a stack of α-In2Se3 (fourfold side down), α-In2Se3 (fourfold side up) and α-In2Se3 (fourfold side down) (bottom to top) in AbBcA BaCcB CaAbC stacking (sites lettered from the bottom, anions in capitals) was studied in HSE06 on r2SCAN+rVV10 geometries (remark: not checked against measurements), where its share of the conduction band minimum on layer 2 from the bottom equals 45 % and its share of the conduction band minimum on layer 3 from the bottom equals 43 %.